Computed values

HNMe2 adsorbed on hydroxylated hexagonal La2O3(0001), with 10.0 OH per nm², coverage 0.83 per nm², intact | RPBE-D3//r²SCAN+rVV10 (remark: not checked against measurements; one of several forms of this termination; the surface is metastable, as it has a lower form; a bond of the surface opens) | adsorption energy (negative if bound): -0.69 eV
In on Si's site near the interface of SiO2 on Si(001), z = 3.6 Å into Si, with z = 0 at interface 1 | HSE06 (remark: one site in one model; one charge is only metastable; this method missed its lab check) | transition level above valence band of Si (+1/0): -0.10 eV
wurtzite Al0.67Sc0.33N with 16.7% Ga on the cation sublattice, (0001) film, 0% biaxial strain, one Al24Sc16Ga8N48 SQS | LDA (remark: the same calculation in r2SCAN+rVV10 missed its lab check) | optical permittivity perpendicular to c: 5.55 | optical permittivity along c: 5.84
isolated neutral Ru–La diatomic system, lowest potential curve found, separated-atom asymptote set to zero | scalar-relativistic MP2 (remark: not checked against measurements; far from CCSD(T), as second order isn't enough) | interaction energy (1.5 Å apart): 13.79 eV | interaction energy (1.6 Å apart): 4.232 eV
diamond-cubic germanium, Rh_Ge center, [defect] = 1×10²⁰ cm⁻³, q = -1, ignoring scattering from mobile carriers | PBEsol (partly with r²SCAN force constants) + T-matrix and Boltzmann transport (remark: the same calculation in r2SCAN missed its lab check on dopants that give free carriers; rough, as its electronic state depends on the k-points; the host's gap nearly or wholly closes in this functional; the force constants are rough; sensitive to a small gap between the defect's levels) | mean phonon-defect scattering rate from the force-constant change alone (0.5 THz): 5.4 ns⁻¹ | mean phonon-defect scattering rate from the force-constant change alone (1 THz): 110 ns⁻¹ | mean phonon-defect scattering rate from the force-constant change alone (1.5 THz): 29 ns⁻¹ | mean phonon-defect scattering rate from the force-constant change alone (2 THz): 63 ns⁻¹ | mean phonon-defect scattering rate from the force-constant change alone (3 THz): 63 ns⁻¹ | mean phonon-defect scattering rate from the force-constant change alone (4 THz): 9.8 ns⁻¹
clean Cu(111), ordered monolayer of the thiol C11H24S (R-SH → RS* + ½ H2, R = undecyl) | optB88-vdW on rev-vdW-DF2 geometries (remark: this kind of calculation missed its lab check; without the metal adatoms that real thiolates bind) | packing density with the lowest energy per molecule (out of 3.64, 4.55 and 5.21): 3.64 molecules/nm²
amorphous form of InGaZnO4, O atom (bonded to 2 In, 1 Ga and 1 Zn; 3.32 Å from the defect) at an O vacancy holding one H (charge -1; as H on metal; the missing O was bonded to 1 In, 1 Ga and 1 Zn; nearest metals In at 1.5 Å, Ga at 1.6 Å, Ga at 2.6 Å, Ga at 3.5 Å and Ga at 3.6 Å) | r2SCAN (remark: such values missed their lab check; a learned potential made the glass; the structure isn't a minimum in HSE06; metals trap two of the electrons, and in HSE06 such forms are almost never as stable as charge +1) | quadrupole coupling C_Q of ¹⁷O: 1.24 MHz | field-gradient asymmetry η: 0.55
gas-phase reaction Si(CH3)2(N(CH3)2)2 + Si(OCH3)(OSiH3)3 → Si(CH3)2(N(CH3)2)(OSi(OSiH3)3) + N(CH3)3, second reactant: a molecular model of a methoxy group; surface modeled: silica | ωB97X-D3(BJ) | Si-N distance (reacting bond in the first reactant): 1.73 Å | Si-N Mayer bond order (reacting bond in the first reactant): 1.09 | Hirshfeld charge on the Si in the first reactant: 0.43 e | C-O distance (reacting bond in the second reactant): 1.42 Å | C-O Mayer bond order (reacting bond in the second reactant): 0.87 | Hirshfeld charge on the C in the second reactant: -0.02 e
an extra C atom in amorphous TiSi, in one cell, at the most stable site, with nearby atoms Si 1.88, Ti 2.04, Ti 2.12, Ti 2.14, Ti 2.20, Ti 2.35 Å away, without zero-point energy | r2SCAN (remark: not checked against measurements; a learned potential made the glass) | solution energy at the most stable site (per atom, from diamond): -0.63 eV
gas-phase reaction Ru(dmbd)(CO)2 + SiH3NHSiH3 → RuH(N(SiH3)2)(dmbd)(CO)2, second reactant: a molecular model of an imide bridge; surface modeled: silicon nitride; dmbd: 2,3-dimethylbutadiene | ωB97X-D3(BJ) (remark: the new group bends back onto the metal, which a surface may not allow) | reaction entropy at 298 K and 1 bar: -204.4 J/(mol K) | zero-point contribution to the reaction enthalpy: 0.9 kJ/mol
bare W(110), MoCl5 adsorbed on a full inhibitor layer of 1-hexyne (bound by BuCCH → C6H9* + ½ H2; 5.4 per nm²), less one molecule per cell,, 1.48 nm² cell | transition-state theory on rev-vdW-DF2//r²SCAN+rVV10 (remark: not checked against measurements; the adsorbed precursor is ionized, so this holds only at about one per cell; with estimated vibrations) | Arrhenius activation energy of molecular desorption (400 °C): 0.85 eV | log10 of the rate constant of molecular desorption in s⁻¹ (250 °C): 8.6 | log10 of the rate constant of molecular desorption in s⁻¹ (400 °C): 10.5 | log10 of the rate constant of molecular desorption in s⁻¹ (550 °C): 11.6
SiO* → O* + Si* on Ru(10-15) | r²SCAN+rVV10//rev-vdW-DF2 (remark: not checked against measurements) | reaction energy (each species adsorbed separately): -0.21 eV
wurtzite GaN with 33.3% Sc on the cation sublattice, (0001) film, +3% biaxial strain, one Ga32Sc16N48 SQS | r²SCAN+rVV10 (remark: not checked against measurements) | lattice constant a: 3.398 Å | lattice constant c: 5.010 Å
amorphous HfO2 with 6.7 OH per nm², (cyclopentadienyl)tris(dimethylamido)hafnium adsorbed on a full inhibitor layer of butylamine (bound by BuNH2 + OH* → C4H10N* + H2O; 4.2 per nm²), 1.19 nm² cell, gas at 10 Pa | transition-state theory on rev-vdW-DF2//r²SCAN+rVV10 (remark: not checked against measurements; one patch of a glass that a learned potential made; with estimated vibrations) | log10 of the equilibrium fractional coverage by the intact molecule, ignoring reactions (250 °C): -8.9
Cl-terminated Si(001)-(2×1) with rebonded SB steps, reaction Si2H6(g) + Cl* → SiH3* + SiH3Cl(g) (exchange with a surface group; the two bonds swap partners) at a surface Si atom that is rebonded to a step, A = 4.73 nm² per surface cell | transition-state theory on rev-vdW-DF2//r²SCAN+rVV10 (remark: not checked against measurements) | log10 of the rate of crossing the barrier in s⁻¹ (from the gas at 1 Torr, per free site, 400 °C): -12.8 | log10 of the rate of crossing the barrier in s⁻¹ (from the gas at 1 Torr, per free site, 600 °C): -9.4 | log10 of the rate of crossing the barrier in s⁻¹ (from the gas at 1 Torr, per free site, 800 °C): -7.3 | log10 of the rate of crossing the barrier in s⁻¹ (from the gas at 1 Torr, per free site, 1000 °C): -5.8 | log10 of the rate constant of crossing the barrier in s⁻¹ (from the adsorbed state, 400 °C): -4.3 | log10 of the rate constant of crossing the barrier in s⁻¹ (from the adsorbed state, 600 °C): -0.6
the gas-phase silylation Rh(CH2CHCH2)(CO)2 + SiH4 → Rh(SiH3)(CO)2 + CH3CHCH2 | CCSD(T)//ωB97X-D3(BJ) (remark: not checked against measurements) | reaction enthalpy at 298 K: 63.5 kJ/mol
isolated neutral Cu–Ga diatomic system, spin treatment: unrestricted, state: lowest found | scalar-relativistic MP2 (remark: less sure, as one determinant describes the pair poorly; unlike r2SCAN's) | net number of unpaired spins (0.7 Å apart): 0.00
P on S's site in free-standing monolayer MoSSe (Janus 2H) | r²SCAN+rVV10 (remark: such values missed their lab check) | transition level above valence band (+1/0): -0.27 eV | transition level below conduction band (+1/0): 1.94 eV | transition level relative to the vacuum level (+1/0): -6.15 eV | transition level above valence band (0/-1): 0.71 eV | transition level below conduction band (0/-1): 0.96 eV | transition level relative to the vacuum level (0/-1): -5.17 eV
gas-phase reaction RuCp(allyl)(CO) + H2 → Ru(allyl)H(CO) + CpH | transition-state theory on PBE0-D3(BJ) (remark: not checked against measurements; the saddle lies below the separated products; oxidative addition wasn't searched) | log10 of the rate per molecule in s⁻¹ under 100 Pa of the co-reactant (200 °C): -16.2 | log10 of the rate per molecule in s⁻¹ under 100 Pa of the co-reactant (300 °C): -12.6 | log10 of the rate per molecule in s⁻¹ under 100 Pa of the co-reactant (400 °C): -10.0
polar Pca2₁ phase of HfO2 with 6.25 cat.% La and 6.25 cat.% Nb, stress-free, one Hf28La2Nb2O64 SQS, monodomain, 1 = long axis, 3 = polarization direction with fluorite as the nonpolar reference | HSE06 (remark: not checked against measurements) | elastic constant C11: 321 GPa | elastic constant C22: 398 GPa | elastic constant C33: 387 GPa | elastic constant C23: 130 GPa | elastic constant C13: 93 GPa | elastic constant C12: 126 GPa
O vacancy in a stack of amorphous Al2O3 sandwiched between TiN(001) electrodes, N = 8.6×10¹³ cm⁻², a-Al2O3 site coordinated to 3 Al, 3.8 Å from the electrode's outermost plane at interface 1 | r2SCAN (remark: one site in one model) | shortest distance across the vacancy, Al-Al: 2.69 Å
amorphous In-Ga-Zn oxide (In:Ga:Zn = 1:3:2), Ga atom (neighbours O at 1.83, 1.93, 1.95 and 2.01 Å; H at 1.81 Å; nearest metal Zn at 2.89 Å; 1.81 Å from the defect) at an O vacancy holding two H (charge +2; as one H on metal and a hydroxyl; the missing O was bonded to 2 In and 1 Ga; nearest metals Ga at 1.9 Å, In at 2.1 Å, In at 2.2 Å, Ga at 3.2 Å and Ga at 3.2 Å) | HSE06 ΔSCF on r²SCAN geometries (remark: not checked against measurements; a learned potential made the glass; without the cell's charged background, about 0.2 eV higher per unit of positive charge) | core-level Ga 2p binding-energy shift (relative to its element's mean in the defect-free film): 0.90 eV
model SiOCH: methylated a-SiO2, 2.8 Si-CH3 nm⁻², 1.4 OH nm⁻², reaction [C2H3O2]* + RuCpEt(CO)2 → [C2H3O2]Ru(C5H5)Et(CO)* + CO (RuCpEt(CO)2 = dicarbonyl(cyclopentadienyl)(ethyl)ruthenium) at a full inhibitor layer of acetic acid (bound by AcOH + OH* → C2H3O2* + H2O; 0.7 per nm²), A = 1.45 nm² per cell | HSE06-D3(BJ)//r²SCAN+rVV10 (remark: not checked against measurements; an unconfirmed saddle; one patch of a glass that a learned potential made; the slab may have a lower form) | transition-state energy (relative to the separated reactants): 1.90 eV | activation barrier (from the adsorbed state): 2.57 eV
clean Mo(110), reaction C5H14NSi* + H2 → SiMe3(NMe2) + H* at a full inhibitor layer of (dimethylamino)trimethylsilane (bound by SiMe3(NMe2) → SiC5H14N* + ½ H2; 2.0 per nm²), A = 1.54 nm² per cell | RPBE//r²SCAN+rVV10 (remark: r2SCAN+rVV10 missed its lab check on layers' densities and losses) | activation barrier (from the adsorbed state): 0.12 eV | transition-state energy (relative to the separated reactants): 0.34 eV | largest barrier from a minimum on the path itself: 1.08 eV | reaction energy (from the separated reactants to the adsorbed products): -0.53 eV | reaction energy (from the separated reactants to the separated products): -1.33 eV | desorption energy of the gaseous product: -0.80 eV
reaction 3 IrCp(CO)2(g) + 10 SiH2I2(g) → Ir3Si5(s) + 3 CpH(g) + 5 SiI4(g) + 6 CO(g) + 17/2 H2(g) | CCSD(T) with measured sublimation enthalpies and rev-vdW-DF2's formation energy of the solid | reaction enthalpy at 298 K: -3.22 eV
Zr2Rh (I4/mcm), r2SCAN structure | r²SCAN + Boltzmann transport with a constant mean free path (remark: not checked against measurements; the lattice has imaginary phonons at 295 K in one or more functionals) | transverse orbital magnetoresistance Δρ/ρ (averaged over three axes, with field times mean free path at 100 T nm): 2.1 % | transverse orbital magnetoresistance Δρ/ρ (averaged over three axes, with field times mean free path at 1000 T nm): 57 % | longitudinal orbital magnetoresistance Δρ/ρ (averaged over three axes, with field times mean free path at 100 T nm): 1.1 % | longitudinal orbital magnetoresistance Δρ/ρ (averaged over three axes, with field times mean free path at 1000 T nm): 22 %
rutile TiO2 supercell (8 formula units) with 1 Al and 1 Ta substituting for Ti atoms, coherent (110) epitaxy on RuO2, most stable of the configurations tested, Cm | PBEsol (remark: not checked against measurements; for one orientation of the dopants) | lowest zone-center optical phonon (24-atom cell, no LO-TO splitting): 58 cm-1 | highest zone-center optical phonon (24-atom cell, no LO-TO splitting): 846 cm-1
the reaction RhCp(CO)2* → Rh(CO)2* + (Cp)* on Rh(211) | harmonic transition-state theory on rev-vdW-DF2 (remark: this method missed its lab check on barriers; it probably has a faster way to split; no saddle was found on the path) | log10 of the backward rate constant in s⁻¹ (300 °C, per site at unit coverages): 10.2 | log10 of the reaction probability per collision from the gas (300 °C): 0.0
EtCOOH adsorbed on bare RuAl(110), molecular adsorption, coverage 1.00 nm⁻² | vdW-DF2 (remark: the same calculation in r2SCAN+rVV10 missed its lab check) | adsorption energy (negative if bound): -0.34 eV
a-SiCN:H with 39 at.% H (modeled as Si36N22C28H54), reaction Si-CH3 + HF → Si-F + CH4 of one molecule with one Si-CH3 bond, attack on Si bonded to 2 N and 2 C, cleaving one 1.85 Å bond to C that carries 3 H and 1 Si, at 108°, 110° and 114° to that bond, site chosen for low product energy | transition-state theory on r²SCAN+rVV10 (remark: not checked against measurements; the glass is a bond-switching model; the highest of 2 saddles; no tunnelling or back reaction) | log10 of the prefactor in s⁻¹ (including the zero-point term, 900 °C): 12.6
gas-phase reaction Al(Me-amd)(CH3)2 → AlH(CH3)2 + CH3NC(CH3)NCH2, Me-amd: N,N'-dimethylacetamidinate | ωB97M(2)//PBE0-D3(BJ) (remark: the same calculation in ωB97M-V missed its lab check) | reaction enthalpy at 298 K: 314.2 kJ/mol
gaseous Nb(O)Me2⁻, triplet, anion of: dimethyloxoniobium | ωB97X-D3(BJ) (remark: a ground state's spin is unsure) | zero-point energy: 1.891 eV